First-principles data

formula	space group	system	theory	result
RbRe2O4F7	P2/c	-	r2SCAN+rVV10	field gradient Vzz (Rb) 0.78 ×10²¹ V/m²; field gradient's asymmetry (Rb) 0.47; quadrupole coupling size (Rb) 2.51 MHz; highest NQR line (Rb) 1.30 MHz; field gradient Vzz (Re) -33.7 ×10²¹ V/m²; field gradient's asymmetry (Re) 0.26
B19′ ZrCu	-	-	DFT (r2SCAN)	elastic constant (C46) 2.8 GPa
monoclinic ZrSiP2	Pm, No. 6	-	DFT (r2SCAN)	electrons per atom (filled shells, Zr 4d) 3.1; band centre from the Fermi level (filled shells, Zr 4d) -3.58 eV; electrons per atom (filled shells, Si 3p) 2.5; electrons per atom (filled shells, P 3p) 3.7; band centre from the Fermi level (filled shells, P 3p) -4.04 eV
tetragonal Ba4BiSbN	I4mm, No. 107	-	r2SCAN+rVV10	net magnetic moment 0.10 μB/atom
monoclinic TaNbAu	P2_1/m, No. 11	-	DFT (r2SCAN)	mean Bader charge (Ta) 0.21 e; mean Bader charge (Nb) 0.71 e; mean Bader charge (Au) -0.93 e
tetragonal CaRh2GeSi	P4/nmm, No. 129	-	DFT (r2SCAN)	unscreened plasma energy of free electrons 3.96 eV; least unscreened plasma energy over polarisations 2.40 eV; lowest plasmon 17.88 eV; plasmonic quality −ε1/ε2 at 633 nm 0.73; sunlight absorbed by an opaque piece 37 %; daylight through a 10 nm film 38 %
monoclinic CsTe4	P2_1/c, No. 14	-	r2SCAN+rVV10	theoretical least direct gap 0.62 eV; theoretical band gap with spin-orbit coupling 0.52 eV
triclinic C15H13KN2OS2	P-1, No. 2	-	r2SCAN+rVV10	hole mass (at 2° from a) 6.0 m_e
orthorhombic LaCu2Au10	Fmmm, No. 69	-	DFT (r2SCAN)	colour CIELAB (L*) 82; colour CIELAB (a*) 2; colour CIELAB (b*) 9; colour CIELAB (C*) 9
tetragonal Ba2AgGa4Ge3	P-4m2, No. 115	-	DFT (r2SCAN)	wavelength (dip in reflectance) 550 nm; reflectance (dip in reflectance) 53 %
tetragonal Ti4TaBi2	I4/mcm, No. 140	-	DFT (r2SCAN)	states at the Fermi level per eV per atom of its element (Ti 3d) 0.99; states at the Fermi level per eV per atom of its element (Ta 5d) 0.22; states at the Fermi level per eV per atom of its element (Bi 6s) 0.007; states at the Fermi level per eV per atom of its element (Bi 6p) 0.20
orthorhombic Rb(H2SeO3)(HSeO3)	P2_12_12_1, No. 19	-	DFT (r2SCAN)	bulk over shear modulus 1.76; longitudinal sound speed 3.10 km/s; transverse sound speed 1.76 km/s; mean sound speed 1.96 km/s; Debye temperature 243 K; minimum lattice thermal conductivity 0.64 W/(m K)
CaPd2Au10	Fmmm	-	DFT (r2SCAN)	unscreened plasma energy of free electrons 5.12 eV; least unscreened plasma energy over polarisations 4.41 eV; plasmonic quality −ε1/ε2 at 633 nm 0.47; sunlight absorbed by an opaque piece 35 %; daylight through a 10 nm film 32 %; width of hyperbolic range 0.00 eV
tetragonal Nb5SnB2	I4/mcm, No. 140	tin-119 Mössbauer spectra	DFT (r2SCAN)	isomer shift against CaSnO3 or SnO2 (Sn) 1.60 mm/s; quadrupole splitting (Sn) -0.38 mm/s; field gradient Vzz (Sn) 4.62 ×10²¹ V/m²; field gradient's asymmetry (Sn) 0.00
tetragonal La2Pd3ZnP4	P-4m2, No. 115	-	DFT (r2SCAN)	absorption of a small sphere in water (400 to 700 nm) 14 μm²/μm³; absorption of a small sphere in water (700 to 1350 nm) 8.0 μm²/μm³
monoclinic PdAuSn4	P2_1/c, No. 14	-	DFT (r2SCAN)	width of hyperbolic range 0.00 eV; mean interband ε2 from 800 to 2500 nm 54